Simulation summary

| Crystal | Symmetry | Case | Theory | Remark | Calculated bandgap energy [eV] |
|---|---|---|---|---|---|
| LuOBr | - | sheet | HISS+SOC | - | 5.44 |
| B19 TiAu | Pmma | - | rMS-RPBEl | - | 0.00 |
| PdNi2 | P-3m1 | - | DFT-LDA | - | 0.00 |
| CdCN2 | R-3m | - | DD-PBE0+SOC | - | 4.32 |
| CrFeIrPt | Pmm2 | 1/1 SL | DFT-LDA | not the ground state | 0.00 |
| CaLaTeSe | P4/mmm | 3 + 3 superlattice | HSE | - | 0.00 |
| MoNi | Pmma | - | HSE | - | 0.00 |
| K2TiCl5 | P4/mmm | - | rMS-RPBEl | - | 0.00 |
| CdZn2Bi2 | P-3m1 | - | HSE | - | 0.00 |
| ZrNbCN | Pmma | - | HSE | - | 0.00 |
| FeNiPd3Au | Pmma | 2/2 SL | GGA-PBEsol | - | 0.00 |
| CrCo2Ru | I-4m2 | - | DFT-LDA | - | 0.00 |